Calculated properties

Crystal	System	Theory	Remark	Magnitude of the negative IR difference peak per cell, as the intensity of one line of equal height [km/mol]
SiO2(101) (α-cristobalite, 4.9 single silanols/nm²)	loss peak (mostly the O-H stretch of weakly hydrogen-bonded OH bonded to Si; the higher in wavenumber of 2 such) in the infrared difference spectrum (after less before, reacting groups only, field normal to the surface, 20 cm-1 line width) of the step O-H* + SiMe3(OMe) → O-SiMe2(OMe)* + CH4, A_cell = 1.6 nm²	r2SCAN+rVV10	not checked against measurements; the product may have lower forms	7.5